Calculated properties

Within RPBE, a (0001)-oriented surface of Cu2GdLiAs2 (P-3m1, #164) is found to have a DFT (RPBE) adsorption energy for H* of 0.32 eV, a DFT (RPBE) adsorption energy for S* of -0.30 eV and a DFT-RPBE ΔΔE_ads(H − S) of 0.62 eV.
Within RPBE, a (20-1)-oriented surface of Ga3NiZr2 (Cm, #8) is found to have a DFT (RPBE) adsorption energy for H* of -0.34 eV.
Within RPBE, a (0001)-oriented surface of Hg7Nd2 (P-3m1, #164) (remark: relaxed again to a volume 8% larger than its try's) is found to have a DFT (RPBE) adsorption energy for H* of 0.37 eV.
Within RPBE, the (010) surface of Sr3Pt2Zn3 (Cmcm) is found to have a DFT (RPBE) adsorption energy for H* of -0.17 eV, a CO adsorption energy (RPBE) of -0.67 eV and a RPBE adsorption energy difference ΔE_H − ΔE_CO of 0.50 eV.
A (20-1)-oriented surface of Cu2YTe3 (C2/m, #12) was studied in RPBE (remark: relaxed again to a volume 10% larger than its try's), where its DFT (RPBE) adsorption energy for H* equals 0.35 eV, its OH adsorption energy (RPBE) equals -0.14 eV and its RPBE adsorption energy difference ΔE_H − ΔE_OH equals 0.49 eV.
A (221)-oriented surface of Ga3Fe5 (Cmmm, #65) was studied in RPBE, where its DFT (RPBE) adsorption energy for H* equals -0.71 eV, its DFT (RPBE) adsorption energy for Cl* equals -1.25 eV and its DFT-RPBE ΔΔE_ads(H − Cl) equals 0.54 eV.
Within RPBE, a (10-10)-oriented surface of δ-SnAu is found to have a DFT (RPBE) adsorption energy for H* of 0.30 eV.
Sn2GaNi3 (P6/mmm, #191) was studied in RPBE (remark: −0.58 eV on another face), where its DFT (RPBE) adsorption energy for H* equals -0.046 eV.
Within RPBE, the (110) surface of SrSn3Te4 (P4/mmm) is found to have a DFT (RPBE) adsorption energy for H* of 0.94 eV.
Within RPBE, chalcopyrite-ordered In0.5Ga0.5As (remark: relaxed again to a volume 9% larger than its try's) is found to have a DFT (RPBE) adsorption energy for H* of 0.62 eV, an OH adsorption energy (RPBE) of 0.74 eV and a RPBE adsorption energy difference ΔE_H − ΔE_OH of -0.12 eV.
The (111) surface of LiMgPdGa (F-43m) was studied in RPBE, where its DFT (RPBE) adsorption energy for H* equals 0.01 eV, its OOH adsorption energy (RPBE) equals 2.52 eV and its RPBE adsorption energy difference ΔE_H − ΔE_OOH equals -2.51 eV.
A (100)-oriented surface of A15 PdV3 was studied in RPBE, where its DFT (RPBE) adsorption energy for H* equals -0.78 eV, its DFT (RPBE) adsorption energy for S* equals -3.153 eV and its DFT-RPBE ΔΔE_ads(H − S) equals 2.38 eV.
Al5ZnHf2 (Pbam, #55) was studied in RPBE, where its DFT (RPBE) adsorption energy for H* equals -0.363 eV.
Within RPBE, a (0001)-oriented surface of O3-TiNaO2 (slab: large) is found to have a DFT (RPBE) adsorption energy for H* of -0.29 eV.
Within RPBE, a (010)-oriented surface of Ru2Ho3Ge3 (Cmcm, #63) is found to have a DFT (RPBE) adsorption energy for H* of -0.45 eV, a DFT (RPBE) adsorption energy for N* of -0.37 eV and a DFT-RPBE ΔΔE_ads(H − N) of -0.077 eV.
A (001)-oriented surface of TiScO (P4/nmm, #129) was studied in RPBE, where its DFT (RPBE) adsorption energy for H* equals -0.16 eV, its DFT (RPBE) adsorption energy for N* equals -1.12 eV and its DFT-RPBE ΔΔE_ads(H − N) equals 0.96 eV.
Within RPBE, a (11-1)-oriented surface of Ir3Ge4 (C2/m, #12) is found to have a DFT (RPBE) adsorption energy for H* of -0.42 eV, an OH adsorption energy (RPBE) of -0.18 eV and a RPBE adsorption energy difference ΔE_H − ΔE_OH of -0.24 eV.
Within RPBE, the (010) surface of Rb2ZrAs2 (Ibam) is found to have a DFT (RPBE) adsorption energy for H* of 0.73 eV.
Within RPBE, a (112)-oriented surface of CuNi6Cr (P4/mmm, #123) is found to have a DFT (RPBE) adsorption energy for H* of -0.49 eV, a DFT (RPBE) adsorption energy for S* of -1.96 eV and a DFT-RPBE ΔΔE_ads(H − S) of 1.47 eV.
Within RPBE, the (211) surface of ZrNi4As2 (P42/mnm) is found to have a DFT (RPBE) adsorption energy for H* of -0.61 eV, a CH3 adsorption energy (RPBE) of 0.58 eV and a RPBE adsorption energy difference ΔE_H − ΔE_CH3 of -1.19 eV.
A (112)-oriented surface of AgPrAs2 (P4/nmm, #129) was studied in RPBE, where its DFT (RPBE) adsorption energy for H* equals -0.05 eV.
A (001)-oriented surface of SbSe2 (C2/m, #12) was studied in RPBE, where its DFT (RPBE) adsorption energy for H* equals 0.77 eV.
Within RPBE, the (112) surface of YNiAl5 (P4/mmm) (slab: large) is found to have a DFT (RPBE) adsorption energy for H* of -0.28 eV.
The (111) surface of W2C (Pbcn) was studied in RPBE, where its DFT (RPBE) adsorption energy for H* equals -0.85 eV.